Simulation summary

Ca2ZrO4 [P4122]
functional: DFT (r2SCAN)
formation energy per atom: -3.5 eV per atom

cobalt(II) metaphosphate [C2/c]
functional: DFT (r2SCAN)
formation energy per atom: -2.1 eV per atom